Compound & Symmetry & Method & Magnitude of the valence-band spin splitting [meV] & Spin-splitting energy ΔE (CB) [meV] \\
\hline
LiBa2CuP2 & P-6m2 & r2SCAN + spin-orbit coupling & 0.00 & 0.00 \\